- MoSi2 in I4/mmm, tetragonal, F bound to the Mo vacancy, F next to 1 Si: RPBE on rescaled r²SCAN geometries (remark: not checked against measurements) ZPE-uncorrected E_bind(F_i–vacancy) with attraction taken as positive 4.12 eV, zero-point-corrected vacancy binding energy E_bind of interstitial F (ZPE from r2SCAN, positive when binding is favorable) 4.13 eV
- a shorted capacitor of wurtzite Al0.67Sc0.33N (0001) between Pt(111) electrodes, 8 cation planes thick, ordered alloy with zigzag chains of the rarer cation, fcc Pt strained to fit the film, single domain, with In in place of all the outermost cations at its top interface, polarized away from the top interface, planes counted from the interface that the polarization points away from: r²SCAN+rVV10 (remark: not checked against measurements; an interface reacted) LDOS at EF (cation plane 7) 0.011 per eV per cation, LDOS at EF (cation plane 8) 0.018 per eV per cation
- ZrSiO4 in I4_1/amd, tetragonal, Ta_i: DD-RSH-CAM (remark: this charge state isn't settled) nearest-neighbour Ta–O distance, charge state +5 1.81 Å, nearest-neighbour Ta–O distance, charge state +4 1.94 Å, nearest-neighbour Ta–O distance, charge state +3 2.00 Å, nearest-neighbour Ta–O distance, charge state +2 2.07 Å, nearest-neighbour Ta–O distance, charge state +1 2.12 Å, nearest-neighbour Ta–O distance, charge state 0 2.16 Å
- CH3CCH3* → CH3CCH2* + H* on the Al-terminated Ni2Al3(10-11) surface: rev-vdW-DF2 (remark: this method missed its lab check) activation energy from the adsorbed reactant 1.07 eV
- alpha-quartz SiO2 in P3_221, trigonal, (As_Si–Zr_Si) defect complex, charge 0, spin 1/2, about C1 symmetry, nucleus: Si with 4 O at 1.61 to 1.63 Å, 3.11 Å from the atom with the most spin: HSE06 (remark: this charge is never the stable one; the isotropic part lacks core polarization) ²⁹Si principal hyperfine coupling constant (smallest in magnitude) -13.6 MHz, ²⁹Si principal hyperfine coupling constant (intermediate in magnitude) -13.8 MHz, largest-magnitude principal component of A(²⁹Si) -22.0 MHz
- reaction SiH3CH3* → SiH2CH3* + H* on Si-terminated IrSi(011) (axes b < a < c) precovered with 8.9 CH3 per nm², 1.57 nm² cell: harmonic transition-state theory on RPBE//rev-vdW-DF2 (remark: the layer rearranges into a lower form than its reference; the layer has a lower arrangement that the search missed; counts from the reactant's rearranged layer; the top may be too high, as its layer is in a higher form than the reactant's; the reactant is unbound in this method, so this means little) log10 of the forward rate constant in s⁻¹ at 200 °C -20.3, log10 of the forward rate constant in s⁻¹ at 300 °C -14.8, log10 of the forward rate constant in s⁻¹ at 400 °C -11.0
- polar orthorhombic HfO2 in Pca2_1, orthorhombic, (C_O–La_Hf) defect complex, charge 0, spin 1/2, on the O site with 4 Hf at a mean 2.18 Å, about C1 symmetry, nucleus: O with 3 Hf at 2.01 to 2.22 Å, 2.81 Å from the atom with the most spin: DD-PBE0 on HSE06 geometries (remark: the electron may be partly the host's own) a_iso(¹⁷O) -7.58 MHz, ¹⁷O dipolar hyperfine coupling T (A∥ = a_iso + 2T) -3.83 MHz, e²qQ/h for ¹⁷O 1.85 MHz, net unpaired spin inside the atomic Voronoi polyhedron 0.028 electrons
- amorphous ternary oxide containing indium and zinc in a mole ratio of 1 to 5, Zn atom (bonded to 3 O; 3.85 Å from the defect) at an O vacancy (charge 0; the missing O was bonded to 1 In and 3 Zn; nearest metals Zn at 1.7 Å, In at 1.8 Å, Zn at 2.1 Å, Zn at 2.2 Å and Zn at 3.2 Å): HSE06 on r²SCAN geometries (remark: such values missed their lab check; a learned potential made the glass; includes a lasting rearrangement of the glass) zinc-67 quadrupolar coupling C_Q 54.3 MHz
- P_Hf at the 180° domain wall on (010) in polar orthorhombic Hf0.5Zr0.5O2 (space group Pca2_1), with the tetragonal pattern reversed and the polar layers in register, which is locally Pbca, cations ordered in planes that alternate along c, charge +1, defect at (0, 0, 0) of the non-polar parent's cell, one defect per 53 Å² of wall: r²SCAN+rVV10 (remark: not checked against measurements; the defect partly reverses its neighbours; uncorrected for its images' field, which can attract the wall) defect–domain-wall binding energy (positive = attractive) -0.040 eV, abs(ΔE) between the two domains 0.000 eV
- elementary step HCOOH* → HCO* + OH* over Ru(0001) in the presence of 5.9 preadsorbed CH3 species per nm², 1.02 nm² cell: RPBE//rev-vdW-DF2 (remark: not checked against measurements; an adsorbed state may be short-lived) ΔE of reaction with adsorbates at infinite separation -0.22 eV
- rock-salt TiC in Fm-3m, P on Ti's site: r2SCAN (remark: not checked against measurements) Ω_rel -3.4 Å^3, dE_f/dε for biaxial strain in the (001) plane, tension positive 86 meV/%, strain coefficient of the formation energy for uniaxial stress along [100], tension positive 34 meV/%
- a shorted capacitor of wurtzite Al0.67Sc0.33N (0001) between Mo(110) electrodes, 8 cation planes thick, ordered alloy with zigzag chains of the rarer cation, bcc Mo strained to fit the film, abrupt single-domain model, with Al in place of all the outermost cations at its top interface: RPBE on r²SCAN+rVV10 geometries (remark: not checked against measurements; such voltages were far off in lab checks, mostly with the wrong sign) built-in potential difference at zero D field (electron SBH, top minus bottom) -0.03 V
- wurtzite BeO in P63mc, Pt on Be's site, with the pure elements as reservoirs: rev-vdW-DF2 with HSE06 band edges (remark: not converged with the cell's size; not checked against measurements) defect formation energy E^f for a mid-gap Fermi level 11.07 eV, q minimizing the formation energy E_f(q) at EF = Eg/2 above the VBM -1 e
- fully OH-capped 4H-SiC(0001) surface, one OH per topmost Si, ordered monolayer of the silanetriol C6H8O3Si (O-H* + R-Si(OH)3 → O-Si(OH)2R* + H2O, R = phenyl), 4.07 molecules per nm², 2 per cell: rev-vdW-DF2 (remark: this kind of calculation missed its lab check; on the hexagonally stacked one of this polytype's two terraces; such changes were mostly too negative; the silanes aren't cross-linked; the uncoated slab has two close forms, which differ in work function) coating-induced work function change Δφ from the vacuum level shift under flat-band conditions -0.09 eV
- wurtzite GaN, (In_Ga–N_i) defect complex, net spin 2 μB at charge +1 and 1 μB at charge 0, in a metastable form at charge 0: DD-r²SCAN (remark: the pair isn't bound at some charges; such barriers missed their lab check, and real ones can be far lower) classical barrier for hole capture at charge state 0 (configuration-coordinate diagram) 0.49 eV, Eb (Marcus), hole capture, q = 0 0.39 eV
- a-Si:H (10% H, H12Si108 cell), reaction Si-H + H2S → Si-SH + H2 of one molecule with one Si-H bond, at one 1.49 Å bond picked as typical, with the attacked Si bonded to 2 H and 2 Si, and the leaving H to 1 Si: r²SCAN on r²SCAN+rVV10 geometries (remark: barely checked against measurements; a learned potential made the glass; probably about 0.2 eV too low, to judge by coupled cluster on molecules) activation energy relative to the molecule's lowest-energy state next to the bond 1.43 eV
- rutile GeO2:Zr (P42/mnm) with Zr_Ge on 6.25% of Ge sites, 2.2×10²¹ cm⁻³, periodic array of neutral dopants, at the undoped r2SCAN lattice, no spin-orbit coupling: TASK on r²SCAN geometries (remark: the same calculation in HSE06 missed its lab check) calculated doped-minus-undoped band gap difference using the host-like band edges 0.340 eV
- Ga dangling bond (backed by three N) with added NH2 near the interface of Al2SiO5 on GaN(0001), 0.8 Å into the GaN from interface 1, the Ga face, (0001), of GaN against Al2SiO5: TASK (remark: one site in one model; a metastable level in HSE06; a lower structure may be missing; the passivant also bonds to other atoms; its depth differs with its charge; the same calculation in HSE06 missed its lab check) Fermi level position above the GaN VBM where the stable charge state changes between +2 and +1 0.20 eV
- Mg3CdTe4 in P-43m, cubic, Ti_Cd, an ordered alloy: r²SCAN+rVV10 with HSE06 band edges (remark: a further charge may be stable; this method missed its lab check) q_max (stable charge states) 2 e, lowest stable charge state 0.00 e
- Hf0.25Zr0.75O2:Sr (Pca2₁, 6.25% cation-site substitution, 3.12% of O sites vacant for charge balance), stress-free, one quasi-random Zr23Hf7Sr2O62 cell: r²SCAN+rVV10 (remark: not checked against measurements) bulk modulus K (VRH) 193 GPa, VRH shear modulus 96 GPa
- dissociation of adsorbed BH2OC(CH3)(CHC(CH3)(O)) into adsorbed BHOC(CH3)(CHC(CH3)(O)) and an adsorbed H atom on the (211) surface of Rh: RPBE//rev-vdW-DF2 (remark: a lower, chelated state may have been missed) activation energy from the adsorbed reactant 0.26 eV
- amorphous Ta2O5 surface with a coverage of 4.7 OH/nm², etch step *Ta + *OH + HF(g) + NH3(g) → *Ta-F + H2O(g) + NH3(g) (HF turning OH into H2O, with NH3 as the proton's relay), at a site with one Ta that starts bonded to O at 1.88, O at 1.89, O at 1.90, O at 1.91 and O at 2.05 Å, 1.27 nm² cell: RPBE//r²SCAN+rVV10 (remark: not checked against measurements; a higher saddle may lie on the way; one patch of a glass that a learned potential made; the saddle covers only a later part of the step; the surface is metastable, as it has a lower form) energy barrier measured from the path's initial state -0.03 eV, transition-state energy relative to the separated reactants -1.09 eV
- O vacancy with added N near the interface of amorphous SiO2 on β-Ga2O3(-201), 1.0 Å into the β-Ga2O3 from interface 1: HSE06 (remark: one site in one model; the defect moves or rebonds away from this site) net spin moment of the cell at charge +3 2 μ_B, length of the shortest bond formed by the N atom, with O, charge state +3 1.202 Å, IAO atomic charge of N for the defect in charge state +3 -0.17 e, largest atomic Hirshfeld spin population, on O, charge state +3 0.86 μ_B
- antipolar orthorhombic (Pbca) HfO2 with Be on 3.12% of the cation sites and compensating vacancies on 1.56% of the O sites, clamped to the polar phase's (111) plane at +2% biaxial strain, in its own lowest orientation, one quasi-random Hf31BeO63 cell: PBEsol (remark: not checked against measurements) pseudocubic short-axis length 5.059 Å, middle pseudocubic lattice parameter 5.069 Å, longest pseudocubic lattice constant 5.264 Å
- clean Ta(110), ordered monolayer of the sulfonic acid C10H5F17O3S (R-SO3H → RSO3* + ½ H2, R = 1H,1H,2H,2H-perfluorodecyl), 3.26 molecules per nm², 1 per cell: optB88-vdW on rev-vdW-DF2 geometries (remark: this kind of calculation missed its lab check; such changes were mostly too negative; noisy by about 0.05 eV) work function shift ΔΦ on coating -1.32 eV
- AlCl3* → AlCl2* + Cl* on Mo(110): rev-vdW-DF2 (remark: this method puts whole depositions too far uphill) ΔE of reaction with adsorbates at infinite separation -0.49 eV
- bare tetragonal SrTiO3(001), TiO2-ended, ordered monolayer of the alcohol C4H10O (R-OH → RO* + H*, R = butyl, H* on a surface anion), 4.95 molecules per nm², 3 per cell: rev-vdW-DF2 (remark: this kind of calculation missed its lab check; such tilts were far too large; protons moved, so the layer isn't quite the equation's product) average chain tilt angle with respect to the surface normal 33.7 deg
- free-standing ZrO2 slab (parent phase: cubic Fm-3m, orientation: (100), cation layers: 6), with 2 H2O taken up on each face per 26 Å² cell: LDA on r²SCAN+rVV10 geometries (remark: the same calculation in r2SCAN+rVV10 missed its lab check; the film left that phase as it relaxed, and what it became depends on the search; the bare film was held to its symmetry) E_ads per H2O on the clean slab (negative if exothermic) -2.697 eV
- silicon-doped Hf0.25Zr0.75O2 in the polar Pca2_1 phase, Si on 3.12% of cation sites, stress-free, one quasi-random Zr24Hf7SiO64 cell: PBEsol average low-frequency dielectric constant at constant strain 26.6, static relative permittivity εr along the long axis a at constant strain 22.2, b-axis static k value at fixed strain 29.6, clamped static relative permittivity along the polar axis c 27.9
- hydrolytic cleavage of the Si-O bond in aqueous Si(CH3)(OH)2-OSiH3 (a cluster representing a low-k OSG dielectric), 1 further explicit water, in pure water, an alternative to the lowest path found, associative path: r²SCAN-D4/SMD//B3LYP-D4 (remark: this method missed its lab check) overall free-energy barrier ΔG‡ (25 °C, largest climb from the reactants or any earlier minimum) 116.1 kJ mol⁻¹
- Ir adatom on Al(110): r²SCAN+rVV10 (remark: this method missed its lab check on metal adatoms; one such structure, met by chance) ΔE_ads relative to the free atom, after incorporation into or rearrangement of the surface -9.233 eV
- InP (space group F-43m) doped with 6.1×10²⁰ cm⁻³ Sn occupying 3.12% of the P sublattice, periodic array of neutral dopants, at the undoped r2SCAN+rVV10 lattice, no spin-orbit coupling: LAK on r²SCAN geometries (remark: not checked against measurements; its carriers are neither clearly free nor bound; the valence band edge is ill-defined) shift of the lowest minority-spin VBM-derived level upon doping -0.281 eV, minority-spin spectral weight of the lowest level of the split valence band edge 46 %, minority-spin VB edge shift (doped − undoped), second-lowest split level 0.421 eV, spectral weight of the 2nd-lowest sublevel of the split VB edge for minority spin 52 %